Computed values

When gaseous WCl3(OH) (name: trichloro(hydroxo)tungsten) is calculated with ωB97X-D3(BJ), the W Hirshfeld charge is 0.55 e, the least positive Hirshfeld charge at a single Cl center is -0.17 e, the highest net charge on an individual chlorine atom from Hirshfeld population analysis is -0.14 e, the sum of Hirshfeld atomic charges over the OH ligand is -0.10 e, the spin population (Hirshfeld) of the tungsten atom is 1.52 and the minimum Hirshfeld atomic spin population ρ<sub>s</sub>(Cl) is 0.11.